Calculated properties

With DFT (r2SCAN), we obtain for the (31-1) surface of Ca2Sn3O8 [C2/m] a γ_surf of 0.98 J/m2.
With DFT (r2SCAN), we obtain for a (1 3 1) slab of Ca₄Al₆O₁₂(O₂) [Fmm2] a γ_surf of 1.38 J/m2.
With DFT (r2SCAN), we obtain for the (201) surface of Ag16PbMg8Ge7Se32 [P-4] (remark: may be polar) a γ_surf of 0.40 J/m2.
Calculations on the ordered Mg₀.₉₃₇₅Zn₀.₀₆₂₅O(2 1 0) surface [Im-3m] with r2SCAN+rVV10 yield a γ_surf of 1.99 J/m2.
Calculations on the P₄O₆(0 0 1) surface [P2₁/m] with r2SCAN+rVV10 yield a γ_surf of 0.11 J/m2.
Calculations on the BiOsSe(0 1 0) surface [P2₁/c] with DFT (r2SCAN) yield a γ_surf of 0.98 J/m2.
With DFT (r2SCAN), we obtain for the (10-12) surface of CuReO4 [P3121] a γ_surf of 0.22 J/m2.
With DFT (r2SCAN), we obtain for the KNa₁₁BiNb₃O₁₆(1 -1 1) surface [P1] a γ_surf of 0.46 J/m2.